Formula  System  Theory  Remark  Result
CO2 adsorbed on a bare NiSi(010) slab, Pnma convention with the shortest lattice constant along b  coverage 0.89 × 10¹⁴ cm⁻², molecular state  r²SCAN+rVV10  the thin slab distorts; the surface is metastable, as it has a lower form  net atoms-in-molecules (Bader) charge on the adsorbate -1.53 e; change in surface work function due to the adsorbate 0.63 eV
the intermediate in the aqueous cleavage of the Sc-N bond of Sc(OH)2(H2O)-NHSc(OH)2(H2O) (a cluster model of ScN) by HF  3 further explicit waters, etchant at 1 mol/L, a path on which the metal first binds the new group; at this point: with the bond whole and a new group other than water on the metal  B3LYP-D4/C-PCM  -  distance between the central Sc and the leaving N 2.196 Å; Sc-F bond length (entering group) 1.939 Å; angle of the new bond relative to the bond to the leaving group 101 deg